DFT results

## Si(100)-(2×1), with one H on each dimer atom, then modified (H replaced by F: 3.4 per nm²), recoil ejection of F from the surface, kick along the outward normal to the F atom, which has 1 F-Si bond to the surface and is outermost, 1.18 nm² cell at 0 K, one trajectory after a recoil of 6.824 eV
r2SCAN molecular dynamics results
greatest force pulling the F back: 3.97 eV/Å
rise of the F at the greatest force: 0.45 Å
angle of its flight from the normal (as the F comes clear): 18 degrees
kinetic energy of its lateral motion (as the F comes clear): 0.08 eV
kinetic energy of the slab (as the F comes clear): 0.32 eV
largest displacement in the slab (as the F comes clear): 0.45 Å